Calculated properties

Crystal, Space group, Functional, Result
Ca2Cu2In, P4/mbm, GGA-PBE, mean atomic volume 22.9 Å³/atom
Rh2TiGa, Fm-3m, r²SCAN, Rh d-band centre (occupied states only) -3.56 eV
CaCd2As2, P-3m1, HSEsol, magnetization M 0.00 μB/atom
CrV2O5, Cc, r²SCAN, heat of formation -2.59 eV atom⁻¹